Computed values

GGA-PBEsol gives Cd₂ZnSe₂Te (I-4m2) a calculated band gap of 0.48 eV. HSE gives CaLaZn (I4mm) a heat of formation of -0.17 eV per atom.